Computed values

Q: What does PBEsol give for Sc2GaAlAs4 (Amm2) (remark: doubtful)?
A: The static permittivity is 14.5.

Task: estimate the r²SCAN+D3(BJ)-ATM result for As4Cd2MgO4Y4Zn (I-42m).
Answer: static permittivity 26.8

Task: estimate the PBEsol result for Al6P5As (C2).
Answer: static permittivity 10.7

Task: estimate the PBEsol result for Ca2O6PbZr (R3).
Answer: static permittivity 18.9

Task: estimate the PBEsol result for Sr3SSe2 (Immm).
Answer: static permittivity 11.7

Task: estimate the PBEsol result for AsBaCaCdP (Cmc21) (remark: doubtful).
Answer: static permittivity 18.7

Task: estimate the PBEsol result for O8SiSn3 (Immm).
Answer: static permittivity 14.7

Task: estimate the PBEsol result for CoH6LiNa2 (Fm-3m).
Answer: static permittivity 10.9